La4Sb3 [I-43d], r2SCAN structure by hybrid DFT (HSE06) (remark: without dispersion, so weakly bound layers or chains may lie too far apart) → G/A (ballistic) across (001) 0.301 ×10¹⁵ S/m², G/A (ballistic) across (110) 0.290 ×10¹⁵ S/m², G/A (ballistic) across (111) 0.295 ×10¹⁵ S/m²
the Al adatom on Al-terminated D019 Al3Y(10-11), ideal cut, lowest-energy termination by DFT (PBEsol) (remark: the same calculation in r2SCAN missed its lab check on pure metals' adatoms; this ideal face wouldn't be stable in equilibrium) → E$_{m∥}$, migration barrier in the [010] direction 0.75 eV, ΔE$_{f}$ + ΔE$_{m}$ for diffusive transport along [010], stoichiometric crystal at 300 °C 0.93 eV, migration energy perpendicular to [010] 0.87 eV, diffusion activation energy Q = E$_{f}$ + E$_{m}$ across [010], stoichiometric crystal at 300 °C 1.04 eV